DFT results

Task: estimate the LDA+SOC result for an atomically thin sheet of YSiTe$_3$ (space group P$\bar{3}$1m) (1 layer).
Answer: ionization potential 5.57 eV

Q: What does DFT (PBEsol) give for a neutral silver vacancy (site 1 of 2) in SnAg$_2$Te$_3$ (space group Cc) (36-atom cell, from the pure elements)?
A: The formation energy is 0.47 eV.

Q: What does HSE06 hybrid DFT give for an atomically thin sheet of CoTeS (space group P3m1) (2 layers)?
A: The density of states within about 0.2 eV of the Fermi level is 0.313 states/eV per atom.

Q: What does DFT (PBEsol) give for the (11$\bar{2}$0) surface of Sc$_2$NS (space group P6$_3$/mmc) (5.0 Å film)?
A: The work function is 2.85 eV.

Q: What does rVV10 give for BiSbOS$_2$ (space group Cmme)?
A: The calculated widest gap near the Fermi level is 0.417 eV and the calculated gap between filled and empty levels is 0.417 eV.

Q: What does HSE06 hybrid DFT give for the (100) surface of InNi$_2$Te (space group Pbcm) (7.9 Å film) (remark: doubtful: it includes the strain energy of another functional's geometry)?
A: The surface energy is 1.24 J/m2.

Q: What does HSE06+D3 give for an atomically thin sheet of PtSn$_2$S$_6$ (space group R$\bar{3}$) (2 layers)?
A: The cleavage energy is 0.25 J/m2.

Task: estimate the optB86b-vdW result for the (010) surface of ZnHgCdSe$_3$ (space group Cm) (10.5 Å film).
Answer: ionization potential 5.63 eV

Task: estimate the GW (G₀W₀@r²SCAN) result for an atomically thin sheet of TeSe$_2$ (space group C2/m) (2 layers).
Answer: calculated band gap 1.79 eV

Task: estimate the DFT (PBEsol) result for the (11-20) surface of SrNbO3 (space group R-3c) (8.5 Å film).
Answer: surface energy 1.39 J/m2

Q: What does EAM (force field) give for Cu$_3$Au$_5$ (space group P4/mmm)?
A: The volume is 15.1 Å³/atom.

Task: estimate the HSE06 hybrid DFT result for Ga$_3$Ir$_2$Ti$_3$ (space group P$\bar{6}$2m).
Answer: density of states within about 0.4 eV of the Fermi level 0.255 states/eV per atom